First-principles data

ThNCl [P4/nmm] / DFT (r2SCAN) / band-gap shift per unit pressure -48.3 meV/GPa / calculated hydrostatic deformation potential of the gap (dE_g/dlnV) 4.12 eV / calculated derivative of the smallest direct gap with respect to ln V 3.79 eV / inverse volume compressibility 85.2 GPa
TbWB4 [Pbam] / DFT (r2SCAN) (remark: 4f levels left out) / band-gap shift per unit pressure -6.0 meV/GPa / calculated hydrostatic deformation potential of the gap (dE_g/dlnV) 1.39 eV / calculated derivative of the smallest direct gap with respect to ln V 0.59 eV / inverse volume compressibility 230 GPa
Rb3TlO3 [P2_1/c] / DFT (r2SCAN) / band-gap shift per unit pressure 55.8 meV/GPa / calculated hydrostatic deformation potential of the gap (dE_g/dlnV) -1.85 eV / calculated derivative of the smallest direct gap with respect to ln V -1.93 eV / inverse volume compressibility 33.2 GPa
Ba4Ir3NbO12 [R-3m] / DFT (r2SCAN) / band-gap shift per unit pressure 10.8 meV/GPa / calculated hydrostatic deformation potential of the gap (dE_g/dlnV) -1.56 eV / calculated derivative of the smallest direct gap with respect to ln V -2.64 eV / inverse volume compressibility 145 GPa
BaSn(BO3)2 [R-3] / DFT (r2SCAN) / band-gap shift per unit pressure 74.7 meV/GPa / calculated hydrostatic deformation potential of the gap (dE_g/dlnV) -7.31 eV / calculated derivative of the smallest direct gap with respect to ln V -6.04 eV / inverse volume compressibility 97.8 GPa
C18H22N4O4 [P-1] / r2SCAN+rVV10 / band-gap shift per unit pressure -67.7 meV/GPa / calculated hydrostatic deformation potential of the gap (dE_g/dlnV) 0.93 eV / calculated derivative of the smallest direct gap with respect to ln V 1.13 eV / inverse volume compressibility 13.7 GPa
C6H12N2O7P2 [P-1] / r2SCAN+rVV10 / band-gap shift per unit pressure -64.3 meV/GPa / calculated hydrostatic deformation potential of the gap (dE_g/dlnV) 1.69 eV / calculated derivative of the smallest direct gap with respect to ln V 1.77 eV / inverse volume compressibility 26.3 GPa
MnC12N4H8Se2Cl2 [P-1] / r2SCAN+rVV10 / band-gap shift per unit pressure -45.4 meV/GPa / calculated hydrostatic deformation potential of the gap (dE_g/dlnV) 0.73 eV / calculated derivative of the smallest direct gap with respect to ln V 0.58 eV / volume scaling exponent of the magnetic moment 0.03 / inverse volume compressibility 16.2 GPa
LiSrGaN2 [C2/m] / DFT (r2SCAN) / band-gap shift per unit pressure 63.0 meV/GPa / calculated hydrostatic deformation potential of the gap (dE_g/dlnV) -5.95 eV / calculated derivative of the smallest direct gap with respect to ln V -5.95 eV / inverse volume compressibility 94.5 GPa
Sc3Ga5O12 [Ia-3d] / DFT (r2SCAN) / band-gap shift per unit pressure 24.9 meV/GPa / calculated hydrostatic deformation potential of the gap (dE_g/dlnV) -4.54 eV / calculated derivative of the smallest direct gap with respect to ln V -4.54 eV / inverse volume compressibility 182 GPa
BaCuScTe3 [P2_1/m] / r2SCAN+rVV10 / band-gap shift per unit pressure -26.9 meV/GPa / calculated hydrostatic deformation potential of the gap (dE_g/dlnV) 1.10 eV / calculated derivative of the smallest direct gap with respect to ln V 1.10 eV / inverse volume compressibility 41.0 GPa
LiC3O3N3H3Cl [R3m] / r2SCAN+rVV10 / band-gap shift per unit pressure -12.7 meV/GPa / calculated hydrostatic deformation potential of the gap (dE_g/dlnV) 0.32 eV / calculated derivative of the smallest direct gap with respect to ln V 0.20 eV / inverse volume compressibility 24.9 GPa
Ca2LaBiO6 [P2_1/c] / DFT (r2SCAN) / band-gap shift per unit pressure 28.1 meV/GPa / calculated hydrostatic deformation potential of the gap (dE_g/dlnV) -3.26 eV / calculated derivative of the smallest direct gap with respect to ln V -4.52 eV / inverse volume compressibility 116 GPa
SrCr3Ti4O12 [Im-3] / r2SCAN+U / band-gap shift per unit pressure -2.4 meV/GPa / calculated hydrostatic deformation potential of the gap (dE_g/dlnV) 0.53 eV / calculated derivative of the smallest direct gap with respect to ln V 0.46 eV / volume scaling exponent of the magnetic moment 0.15 / inverse volume compressibility 218 GPa
CdInAsS [R3m] / r2SCAN+rVV10 / band-gap shift per unit pressure 54.1 meV/GPa / calculated hydrostatic deformation potential of the gap (dE_g/dlnV) -3.29 eV / calculated derivative of the smallest direct gap with respect to ln V -3.29 eV / inverse volume compressibility 60.8 GPa
Gd4Hf3O12 [P-1] / DFT (r2SCAN) / band-gap shift per unit pressure 4.0 meV/GPa / calculated hydrostatic deformation potential of the gap (dE_g/dlnV) -0.68 eV / volume scaling exponent of the magnetic moment 0.02 / inverse volume compressibility 169 GPa
Ta2NbO6 [P4_2/mnm] / DFT (r2SCAN) / band-gap shift per unit pressure -9.7 meV/GPa / calculated hydrostatic deformation potential of the gap (dE_g/dlnV) 2.39 eV / calculated derivative of the smallest direct gap with respect to ln V 1.79 eV / volume scaling exponent of the magnetic moment 2.05 / inverse volume compressibility 248 GPa
RbMnAs [P4/nmm] / r2SCAN+rVV10 / band-gap shift per unit pressure 141 meV/GPa / calculated hydrostatic deformation potential of the gap (dE_g/dlnV) -3.84 eV / calculated derivative of the smallest direct gap with respect to ln V -3.84 eV / volume scaling exponent of the magnetic moment 0.16 / inverse volume compressibility 27.2 GPa
FrCoCl3 [P6_3/mmc] / r2SCAN+U+rVV10 / band-gap shift per unit pressure -70.0 meV/GPa / calculated hydrostatic deformation potential of the gap (dE_g/dlnV) 1.50 eV / calculated derivative of the smallest direct gap with respect to ln V 1.14 eV / volume scaling exponent of the magnetic moment 0.04 / inverse volume compressibility 21.4 GPa
CdGa4As4S [R3m] / DFT (r2SCAN) / band-gap shift per unit pressure 98.4 meV/GPa / calculated hydrostatic deformation potential of the gap (dE_g/dlnV) -6.85 eV / calculated derivative of the smallest direct gap with respect to ln V -6.85 eV / inverse volume compressibility 69.6 GPa
AuSb2H4F16 [P-1] / r2SCAN+rVV10 / band-gap shift per unit pressure -24.5 meV/GPa / calculated hydrostatic deformation potential of the gap (dE_g/dlnV) 0.49 eV / calculated derivative of the smallest direct gap with respect to ln V 0.55 eV / inverse volume compressibility 20.0 GPa
RbSbO2 [C2/c] / DFT (r2SCAN) / band-gap shift per unit pressure -72.4 meV/GPa / calculated hydrostatic deformation potential of the gap (dE_g/dlnV) 1.51 eV / calculated derivative of the smallest direct gap with respect to ln V 1.67 eV / inverse volume compressibility 20.9 GPa
BaZnSi3O8 [P-1] / DFT (r2SCAN) / band-gap shift per unit pressure 34.3 meV/GPa / calculated hydrostatic deformation potential of the gap (dE_g/dlnV) -2.70 eV / calculated derivative of the smallest direct gap with respect to ln V -2.72 eV / inverse volume compressibility 78.7 GPa
ZnHPO4·H2O [P-1] / r2SCAN+rVV10 / band-gap shift per unit pressure 51.9 meV/GPa / calculated hydrostatic deformation potential of the gap (dE_g/dlnV) -2.91 eV / calculated derivative of the smallest direct gap with respect to ln V -2.94 eV / inverse volume compressibility 56.1 GPa